| Crystal | Symmetry | Case | Functional | Remark | Result |
|---|---|---|---|---|---|
| amorphous multicomponent oxide with In, Ga and Zn cations in a mole ratio of 1:3:6 | - | O atom (bonded to 2 Ga and 2 Zn; 3.00 Å from the defect) at interstitial H (charge -1; as H on metal; nearest metals Zn at 1.7 Å, Zn at 1.9 Å, Zn at 2.0 Å, Zn at 3.1 Å and Zn at 3.4 Å) | r2SCAN | not checked against measurements; a learned potential made the glass; usually not the lowest form at this charge; includes a lasting rearrangement of the glass; without the cell's charged background, about 0.2 eV higher per unit of positive charge; with the core hole its sign may differ | initial-state O 1s core-level shift (CLS) from the mean O binding energy in the defect-free film 0.12 eV; initial-state O 1s core-level binding energy shift relative to the same atom in the defect-free structure 0.17 eV |
| gas-phase dissociative ionization e⁻ + GaMe2(iPr-amd) → GaMe(iPr-amd)⁺ + CH3 + 2 e⁻ | - | iPr-amd: N,N'-diisopropylacetamidinato | r²SCAN-D4//ωB97X-D3(BJ) | not checked against measurements | thermochemical threshold at 0 K 8.18 eV |
| the gas-phase ligand exchange SiH2I2 + In(CH3)3 → SiHI2CH3 + InH(CH3)2 | - | - | CCSD(T)//ωB97X-D3(BJ) | not checked against measurements; part of the path wasn't followed, so the barrier may be higher; its basis overbinds saddles with such heavy atoms, so the barrier is probably too low | activation enthalpy ΔH‡ at 298 K relative to separated reactants (singlet pathway) 65.8 kJ/mol |
| isolated In atom on suspended single-layer h-BN containing a V_B, strained 6% biaxially in tension | - | - | HSE06+rVV10 on r²SCAN+rVV10 geometries | not checked against measurements; leaving the opening costs more; this method shows no barrier at that structure | energy barrier for passing through the monolayer from the landing site -0.01 eV |
| the aqueous cleavage of the Ti-N bond of Ti(NH2)3-NHTi(NH2)3 (a cluster model of a nitrogen-rich nitride of Ti) by HF2⁻ | - | 3 further explicit waters, etchant at 1 mol/L, a path on which the metal first binds the new group | ωB97M-V/SMD//B3LYP-D4 | this method missed its lab check; rough, as its top isn't a saddle; the metal has fewer neighbors than in many solids, so may react far more easily than its film; the metal may hold too few waters; ωB97M-V's barriers on metals are below measured ones; forms with a further bridge, which can be much lower, were left out | per-bond log10 TST rate (rate in s⁻¹) for 1 M etchant at T = 25 °C 5.5 |
| bare Pt(111) | - | ordered monolayer of the alcohol C8H18O (R-OH → RO* + ½ H2, R = octyl), 3.75 molecules per nm², 1 per cell | rev-vdW-DF2 | this kind of calculation missed its lab check | adlayer thickness from the outermost atom of the uncoated surface to that of the adsorbates, disregarding hydrogen 8.3 Å |
| six-coordinate site of α-AlF$_3$(01$\bar{1}$2) | - | reaction AlCl* + F* + HCl(g) → AlCl2* + HF(g) at a top Al atom (originally bonded to 6 F), periodic surface cell, 1.92 nm² in area | rev-vdW-DF2//r²SCAN+rVV10 | not checked against measurements; a state may be metastable | ΔE$_{uptake}$ of the ligand 0.87 eV |
| silicon carbodiimide nitride (Si$_2$CN$_4$) | Aea2, No. 41 | substitutional Sc on the C site | r²SCAN with HSE06 band edges | this method missed its lab check on levels | 0–0 transition energy for hole capture starting from charge state -1 2.91 eV; relaxation energy for hole capture in charge state -1 1.35 eV; photoluminescence linewidth at 300 K for recombination of a valence-band hole with the defect in charge state -1 0.69 eV |
| NH$_2$ adsorbed on a bare InAs(110) slab | - | 0.64 intact molecules per nm² | HSE06-D3//r²SCAN+rVV10 | the same calculation in r2SCAN+rVV10 missed its lab check | energy of adsorption, negative when adsorption is favorable -1.44 eV |
| otherwise H-terminated Ge$_{0.875}$Sn$_{0.125}$(001)-(2×1), coherently strained to Ge (−1.9% strain) | - | reaction SiH2Cl2(g) → SiH2Cl* + Cl* (dissociative adsorption) at the two atoms of one dimer (bare Ge and bare Ge), slab model with a 2.56 nm² lateral cell | transition-state theory on RPBE//r²SCAN+rVV10 | r2SCAN+rVV10 missed its lab check on barriers; one random arrangement of the alloy | log10 r (r in s⁻¹ per free site), from the gas phase at 1 Torr and 300 °C -5.7; log10 r (r in s⁻¹ per free site), from the gas phase at 1 Torr and 400 °C -4.7; log10 r (r in s⁻¹ per free site), from the gas phase at 1 Torr and 500 °C -3.9 |
| wurtzite gallium mononitride | P6$_3$mc, No. 186 | substitutional Os on the Ga site, most favourable atomic arrangement for each defect charge | r2SCAN | not checked against measurements | V$_{rel}$ (q = +2, E$_F$ = VBM) 5.6 Å3; relaxation volume (charge state +2, electron reservoir at the CBM) 17.1 Å3; dΔE_f/dε for (001) in-plane biaxial strain (positive in tension), q = +2, ε$_F$ = 0 at the VBM -189 meV/%; dE_f/dε for uniaxial stress ∥ [100] (ε > 0 in tension, q = +2, E$_F$ = E$_{VBM}$, min. over orientations) -69 meV/%; maximum strain derivative of the defect formation energy over orientations, uniaxial tension along [100], charge state +2, Fermi level at the VBM -61 meV/% |
| hydroxylated α-Al$_2$O$_3$(0001) surface with 15.3 bridging OH groups per nm² | - | N atom (bonded to 2 C and Ga; accepting an H bond from O; one of 3 alike) of intact adsorbed Ga(NMe2)3, surface coverage 0.73 nm⁻² | r²SCAN ΔSCF on r²SCAN+rVV10 geometries | not checked against measurements | core-level N 1s binding-energy shift (relative to N bonded to 2 C and Ga in gaseous Ga(NMe2)3) -1.25 eV; initial-state part of the N 1s shift (relative to N bonded to 2 C and Ga in gaseous Ga(NMe2)3) -0.47 eV; final-state (screening) part of the N 1s shift (relative to N bonded to 2 C and Ga in gaseous Ga(NMe2)3) -0.78 eV |